Calculated properties

formula & space group & system & theory & remark & result \\
\hline
tetragonal intermetallic SrHfPt(100) & P4/nmm, #129 & 7.0 Å slab & r2SCAN+SOC & - & work function φ 3.07 eV \\
In4GaP3Sb2 & I-4m2 & neutral Sb-on-P antisite (next to 4 In), 30-atom cell, from the pure elements & r2SCAN+D3(BJ) & doubtful: it includes the strain energy of another functional's geometry & defect formation energy 0.25 eV \\